Calculated properties

crystal, symmetry, theory, result
CsKBaMnBr₆, P3m1, HSE06, density 3.314 g/cm³; mean distance to the nearest neighbour 2.921 Å; lattice constant a 7.906 Å; lattice constant c 7.808 Å; mean distance from Cs to its 9 nearest neighbours 3.869 Å; mean distance from K to its 9 nearest neighbours 3.805 Å
BaAgGe₃, I4mm, PBEsol, density 6.913 g/cm³; mean distance to the nearest neighbour 2.782 Å; lattice constant a 4.620 Å; lattice constant c 10.42 Å; mean distance from the Ge site to its first shell of neighbours 2.657 Å